Simulation summary

zinc-blende GaAs in F4̄3m, Ga-H pair (Ga_As–Hᵢ), charge -1, atom: Ga with 1 H at 1.67 Å and 4 Ga at 2.35 to 3.00 Å, part of the defect by PBEsol ΔSCF on r²SCAN geometries (remark: such values missed their lab check, which had only other elements; one k-point can split like atoms by about 0.3 eV) -> Ga 2p XPS chemical shift relative to the defect-free host -1.24 eV